DFT results

amorphous SiO$_{2}$ surface with an OH density of 4.1 nm⁻², reaction [C4H12NSi]* + Ru(dmbd)(CO)3 → [C4H12NSi]Ru(dmbd)(CO)2* + CO (Ru(dmbd)(CO)3 = tricarbonyl(2,3-dimethylbutadiene)ruthenium) at a full inhibitor layer of bis(dimethylamino)dimethylsilane (bound by SiMe2(NMe2)2 + H* → SiC4H12N* + C2H7N; 2.1 per nm²), 1.45 nm² periodic slab, gas held at 10 Pa by transition-state theory on r2SCAN+rVV10 (remark: not checked against measurements; an unconfirmed saddle; one patch of a glass that a learned potential made; the slab has a lower form; with estimated vibrations) -> Arrhenius activation energy of the reaction from the adsorbed state (250 °C) 1.83 eV, log10 of the prefactor of the reaction from the adsorbed state in s⁻¹ (250 °C) 11.1, log10 of the rate constant of the reaction from the adsorbed state in s⁻¹ (250 °C) -6.6, log10 of the reverse rate constant in s⁻¹ (250 °C) 7.6, log10 of the reaction probability per collision (250 °C) -19.0